{"compound": "Fe5Ga2Al", "space_group": "I4/mmm", "system": "Sn substituting for Ga, 25% Sn", "method": "PBEsol", "lattice parameter along the a axis [Å]": 4.106, "lattice parameter c [Å]": 11.23, "⟨d_NN⟩ (dopant site, 14-fold coordination) [Å]": 2.697, "change in cell volume per atom [%]": 3.001}
{"compound": "Cu3Au-type Ni3Sn", "system": "W_Sn, sublattice concentration 1/8", "method": "r²SCAN", "lattice parameter along the a axis [Å]": 3.676, "⟨d_NN⟩ (dopant site, 12-fold coordination) [Å]": 2.532, "change in cell volume per atom [%]": -1.019}
{"compound": "wurtzite-stannite Cu2HgSiS4", "system": "Pd_Hg, sublattice concentration 1/4", "method": "r²SCAN", "lattice parameter along the a axis [Å]": 7.590, "lattice constant b [Å]": 6.357, "lattice parameter c [Å]": 6.264, "⟨d_NN⟩ (dopant site, 4-fold coordination) [Å]": 2.453, "change in cell volume per atom [%]": -1.712}
{"compound": "Ag2ZnGeSe4", "space_group": "I-4", "method": "r²SCAN", "lattice parameter along the a axis [Å]": 6.007, "lattice parameter c [Å]": 11.01}